Calculated properties

compound; system; method; remark; core-level In 3d binding-energy shift (relative to its element's mean in the defect-free film) [eV]
amorphous InGaZnO4 (a-InGaZnO4); "In atom (neighbours O at 2.07, 2.09, 2.18, 2.23 and 2.59 Å; H at 1.83 Å; nearest metal Ga at 3.11 Å; 1.83 Å from the defect) at interstitial H (charge -1; as H on metal; nearest metals In at 1.8 Å, Zn at 2.0 Å, In at 2.2 Å, In at 2.7 Å and Zn at 2.8 Å)"; r2SCAN ΔSCF; "not checked against measurements; a learned potential made the glass; usually not the lowest form at this charge; without the cell's charged background, about 0.2 eV higher per unit of positive charge"; -0.51